We ran DFT (r2SCAN) on a Ga atom (neighbours O at 1.85, 1.87 and 1.92 Å; H at 1.60 Å; nearest metal Ga at 2.80 Å; 1.6 Å from the defect) at an O vacancy holding one H (charge -1; as H on metal; the missing O was bonded to 3 Ga; nearest metals Ga at 1.5 Å, Ga at 1.5 Å, Ga at 1.8 Å, Ga at 3.3 Å and Ga at 3.5 Å) in a-Ga-Zn-O (cation ratio Ga:Zn = 5:1) (remark: such values missed their lab check; a learned potential made the glass; metals trap two of the electrons) and found that its C_Q (e²qQ/h) of ⁷¹Ga is -25.2 MHz and its quadrupolar asymmetry is 0.52.
When an In atom (neighbours O at 2.10, 2.15, 2.19, 2.29, 2.31 and 2.37 Å; nearest metal In at 3.32 Å) in amorphous indium gallium zinc oxide with an atomic ratio of In:Ga:Zn = 10:1:1 (no defects, quench #6) is calculated with HSE06 ΔSCF on r2SCAN geometries (remark: not checked against measurements; a learned potential made the glass), the EB(In 3d) − ⟨EB(In 3d, defect-free film)⟩ is 0.15 eV.
When the aqueous cleavage of the Si-Si bond of SiF3-Si(GeH3)3 (a cluster model of SiGe) by water (3 further explicit waters, in pure water, associative path) is calculated with PBE0-D3(BJ)/SMD//B3LYP-D4 (remark: this method missed its lab check; in ωB97M-V/SMD it lies below a neighboring minimum, so is no barrier from that side), the G_rel of the 3rd TS (2 H transfers, T = 25 °C, separated reactants as reference) is 58.9 kJ/mol.
When an ordered monolayer of the carboxylic acid C7H5F9O2 (R-COOH → RCOO* + ½ H2, R = 1H,1H,2H,2H-perfluorohexyl) on pristine Cu(100) (molecules packed at 3.16 per nm², 1 to a cell) is calculated with r2SCAN+rVV10 on rev-vdW-DF2 geometries (remark: this kind of calculation missed its lab check; such changes were mostly too negative), the Φ_coated − Φ_uncoated is 0.64 eV.